First-principles data

| formula | space group | functional | average electron effective mass [m₀] |
|---|---|---|---|
| Ca₄ClF₃At₄ | I4̄2m | r²SCAN+D3(BJ) | 0.28 |
| cesium cyanide (CsCN) | Pmmn | r²SCAN+D3(BJ)-ATM | 0.95 |
| Sr₂ScBiO₆ | R3̄ | DFT-PBEsol | 0.64 |
| Zn₂CdSe₂Te | Cmc2₁ | DFT-PBEsol | 0.08 |